Calculated properties

* NaFe12Sb6 (P-31m): r²SCAN mean surface energy of the equilibrium shape 0.74 J/m², share of the equilibrium shape on its main form of face 57 %, flatness of the equilibrium shape 1, elongation of the equilibrium shape 1.55, sphericity of the equilibrium shape 0.88, formation energy of a 5 nm particle 0.111 eV per atom
* Ti5GeC2N2 (R-3m, No. 166), face: (1 0 13): r²SCAN mean surface energy of the equilibrium shape 1.52 J/m², flatness of the equilibrium shape 1, elongation of the equilibrium shape 1.09, sphericity of the equilibrium shape 0.82, formation energy of a 5 nm particle -1.170 eV per atom, share of the equilibrium shape on {1 0 13} 0.00 %
* intermetallic RaPd5 (P6/mmm, No. 191): r²SCAN mean surface energy of the equilibrium shape 1.20 J/m², share of the equilibrium shape on its main form of face 31 %, flatness of the equilibrium shape 1, elongation of the equilibrium shape 1.16, sphericity of the equilibrium shape 0.97, formation energy of a 5 nm particle -0.116 eV per atom
* LaY3N4 (lanthanum yttrium nitride) (P4/nmm, No. 129): r²SCAN mean surface energy of the equilibrium shape 0.54 J/m², share of the equilibrium shape on its main form of face 57 %, flatness of the equilibrium shape 2.68, elongation of the equilibrium shape 1, sphericity of the equilibrium shape 0.72, formation energy of a 5 nm particle -1.724 eV per atom
* CsAlO2 (C2/c): r²SCAN mean surface energy of the equilibrium shape 0.27 J/m², share of the equilibrium shape on its main form of face 49 %, flatness of the equilibrium shape 1.18, elongation of the equilibrium shape 5.36, sphericity of the equilibrium shape 0.67, formation energy of a 5 nm particle -2.579 eV per atom
* NaLi2Ti8Ga7Al2 (P4/nmm): r2SCAN+rVV10 mean surface energy of the equilibrium shape 0.51 J/m², share of the equilibrium shape on its main form of face 78 %, flatness of the equilibrium shape 6.6, elongation of the equilibrium shape 1, sphericity of the equilibrium shape 0.54, formation energy of a 5 nm particle -0.323 eV per atom
* CsCuHgSnS4 (C2, No. 5): r2SCAN+rVV10 mean surface energy of the equilibrium shape 0.30 J/m², formation energy of a 5 nm particle -0.552 eV per atom
* Mg2BN2F (P-6m2, No. 187), face: (0 0 1): r2SCAN+rVV10 mean surface energy of the equilibrium shape 1.04 J/m², share of the equilibrium shape on its main form of face 60 %, flatness of the equilibrium shape 1.12, elongation of the equilibrium shape 1, sphericity of the equilibrium shape 0.85, formation energy of a 5 nm particle -1.661 eV per atom
* EuCuSb (P63/mmc): r2SCAN+rVV10 mean surface energy of the equilibrium shape 1.02 J/m², share of the equilibrium shape on its main form of face 51 %, flatness of the equilibrium shape 1.07, elongation of the equilibrium shape 1, sphericity of the equilibrium shape 0.95, formation energy of a 5 nm particle -0.650 eV per atom
* Y3InAs2Te2 (P3m1): r²SCAN mean surface energy of the equilibrium shape 0.26 J/m², share of the equilibrium shape on its main form of face 64 %, flatness of the equilibrium shape 4.22, elongation of the equilibrium shape 1, sphericity of the equilibrium shape 0.64, formation energy of a 5 nm particle -1.375 eV per atom
* CsNb2Ge2As2 (I4/mmm, No. 139): r2SCAN+rVV10 mean surface energy of the equilibrium shape 0.65 J/m², share of the equilibrium shape on its main form of face 50 %, flatness of the equilibrium shape 2.28, elongation of the equilibrium shape 1, sphericity of the equilibrium shape 0.81, formation energy of a 5 nm particle -0.374 eV per atom
* intermetallic LuPd2Sn (Fm-3m, No. 225): r²SCAN mean surface energy of the equilibrium shape 1.18 J/m², flatness of the equilibrium shape 1, elongation of the equilibrium shape 1, sphericity of the equilibrium shape 0.93, formation energy of a 5 nm particle -0.714 eV per atom
* Ti9Ta3Sn6C8 (titanium tantalum tin carbide) (Pm, No. 6): r²SCAN mean surface energy of the equilibrium shape 1.03 J/m², share of the equilibrium shape on its main form of face 57 %, flatness of the equilibrium shape 2.43, elongation of the equilibrium shape 1, sphericity of the equilibrium shape 0.75, formation energy of a 5 nm particle -0.605 eV per atom